Calculated properties

At the PBE level, InAl2NP2 in I-4m2 shows a mean atomic volume of 18.2 Å^3/atom.

According to PET-OMat-S (machine-learned potential), GaIn2BBi4 in P3m1 has a mean atomic volume of 33.7 Å^3/atom.

At the PBE+D3 level, chalcopyrite CuGaTe2 shows a mean atomic volume of 27.8 Å^3/atom.

At the MEAM (force field) level, PtNi3 in Pmmm (+0.8% uniaxial strain along [010]) shows a mean atomic volume of 12.0 Å^3/atom.